Simulation summary

crystal & case & theory & remark & result \\
\hline
Ga-P bond breaking by HF(aq) in GaP modeled as a Ga(OH)2(H2O)-PH2 cluster & no further explicit waters, etchant at 1 mol/L, a path on which the metal first binds the new group & DLPNO-CCSD(T)/CBS//B3LYP-D4 plus ωB97M-V/SMD solvation & this method missed its lab check; the metal has fewer neighbors than in many solids, so may react far more easily than its film; the metal may hold too few waters; ωB97M-V's barriers on metals are below measured ones & Gibbs energy barrier at 25 °C (largest rise from the reactants or any minimum reached first) 82.7 kJ/mol; log10 of the Eyring rate per bond in s⁻¹ (25 °C, 1 mol/L of etchant) -1.7 \\
aqueous cleavage of the Sn-O bond of Sn(CH3)(OH)2-OSn(OH)2CH3 (a cluster model of a tin-oxo resist) by water (helped by NH3) & 3 further explicit waters, etchant at 1 mol/L, hydrolysis & LC-ωPBE-D3(BJ)/SMD//B3LYP-D4 & this method missed its lab check; rough, as its top isn't a saddle; the metal has fewer neighbors than in many solids, so may react far more easily than its film; the metal may hold too few waters; ωB97M-V's barriers on metals are below measured ones; forms with a further bridge, which can be much lower, were left out & Gibbs energy barrier at 25 °C (largest rise from the reactants or any minimum reached first) 22.0 kJ/mol; log10 of the Eyring rate per bond in s⁻¹ (25 °C, 1 mol/L of etchant) 8.9 \\
Al-O bond breaking by HF(aq) in Al2O3 modeled as an AlF2(H2O)-OAl(OH)2(H2O) cluster & 3 further explicit waters, etchant at 1 mol/L, a path on which the metal first binds the new group & r2SCAN-D4/SMD//B3LYP-D4 & this method missed its lab check; the metal has fewer neighbors than in many solids, so may react far more easily than its film; the metal may hold too few waters; ωB97M-V's barriers on metals are below measured ones; forms with a further bridge, which can be much lower, were left out & Gibbs energy barrier at 25 °C (largest rise from the reactants or any minimum reached first) 26.5 kJ/mol; log10 of the Eyring rate per bond in s⁻¹ (25 °C, 1 mol/L of etchant) 8.2 \\
aqueous cleavage of the Si-O bond of Si(CH3)2-O in the ring Si(CH3)2O(SiH2O)2 (a cluster model of a low-k organosilicate) by OH⁻ & 3 further explicit waters, etchant at 1 mol/L, associative path & PBE0-D3(BJ)/SMD//B3LYP-D4 & this method missed its lab check & Gibbs energy barrier at 25 °C (largest rise from the reactants or any minimum reached first) 64.7 kJ/mol; log10 of the Eyring rate per bond in s⁻¹ (25 °C, 1 mol/L of etchant) 1.5 \\
cleavage of the Si–N bond of the silicon nitride cluster model Si(NH2)2F-NHSiH3 by H2SO4 in aqueous solution & 3 further explicit waters, etchant at 1 mol/L, its parts already together, a second alternative to the lowest path found, associative path & LC-ωPBE-D3(BJ)/SMD//B3LYP-D4 & this method missed its lab check; the vibrations don't confirm a saddle; ωB97M-V's Si-N barriers are far below those from measured etch rates & Gibbs energy barrier at 25 °C (largest rise from the reactants or any minimum reached first) 42.5 kJ/mol \\
combined attack of HF and H3O⁺ on a SiF3-OSi(OH)F2 cluster representing SiO2 with Si–O bond rupture in aqueous medium & 3 further explicit waters, etchant at 1 mol/L, its parts already together, an alternative to the lowest path found, associative path & ωB97M-V/SMD//B3LYP-D4 & this method missed its lab check & Gibbs energy barrier at 25 °C (largest rise from the reactants or any minimum reached first) 40.4 kJ/mol \\
Si-O hydrolysis aided by H2NCH2CH2NH2 (aqueous, SiO2 modeled as the cluster Si(OH)2F-OSi(OH)3) & 3 further explicit waters, etchant at 1 mol/L, an alternative to the lowest path found, associative path & LC-ωPBE-D3(BJ)/SMD//B3LYP-D4 & this method missed its lab check & Gibbs energy barrier at 25 °C (largest rise from the reactants or any minimum reached first) 45.8 kJ/mol \\
aqueous cleavage of the Si-N bond of Si(NHSiH3)3-NH2 (a cluster model of silicon nitride) by water (helped by NH4⁺) & 3 further explicit waters, etchant at 1 mol/L, associative path & LC-ωPBE-D3(BJ)/SMD//B3LYP-D4 & this method missed its lab check; the vibrations don't confirm a saddle; ωB97M-V's Si-N barriers are far below those from measured etch rates & Gibbs energy barrier at 25 °C (largest rise from the reactants or any minimum reached first) 55.5 kJ/mol; log10 of the Eyring rate per bond in s⁻¹ (25 °C, 1 mol/L of etchant) 3.1 \\
Zn-O bond cleavage in Zn(OH)(H2O)2-OZn(OH)(H2O)2 (a cluster model for In, Ga, Zn or Sn oxides such as IGZO or ITO) by OH⁻ in aqueous solution & 3 further explicit waters, etchant at 1 mol/L, hydrolysis & r2SCAN-D4/SMD//B3LYP-D4 & this method missed its lab check; the metal has fewer neighbors than in many solids, so may react far more easily than its film; the metal may hold too few waters; ωB97M-V's barriers on metals are below measured ones; forms with a further bridge, which can be much lower, were left out & Gibbs energy barrier at 25 °C (largest rise from the reactants or any minimum reached first) 40.9 kJ/mol; log10 of the Eyring rate per bond in s⁻¹ (25 °C, 1 mol/L of etchant) 5.6 \\
aqueous-phase hydrolytic Si–F bond scission facilitated by HF in the Si(SiH3)3–F cluster representing a halogen-etched Si surface & 3 further explicit waters, etchant at 1 mol/L, an alternative to the lowest path found, direct path with no adduct & LC-ωPBE-D3(BJ)/SMD//B3LYP-D4 & this method missed its lab check & Gibbs energy barrier at 25 °C (largest rise from the reactants or any minimum reached first) 72.2 kJ/mol \\
reaction of aqueous NH3 with Si(SiH3)3-H (a cluster model of silicon) that breaks the Si-H bond & 3 further explicit waters, etchant at 1 mol/L, an alternative to the lowest path found, direct path with no adduct & PBE0-D3(BJ)/SMD//B3LYP-D4 & this method missed its lab check & Gibbs energy barrier at 25 °C (largest rise from the reactants or any minimum reached first) 158.3 kJ/mol \\
the aqueous cleavage of the Si-O bond of Si(OH)2-O in the ring Si(OH)2O(SiH2O)3 (a cluster model of SiO2) by H3PO4 & 3 further explicit waters, etchant at 1 mol/L, associative path & ωB97M-V/SMD//B3LYP-D4 & this method missed its lab check & Gibbs energy barrier at 25 °C (largest rise from the reactants or any minimum reached first) 72.5 kJ/mol; log10 of the Eyring rate per bond in s⁻¹ (25 °C, 1 mol/L of etchant) 0.1; log10 of the second-order Eyring rate constant per bond in L mol⁻¹ s⁻¹ (25 °C, dilute limit) 0.1 \\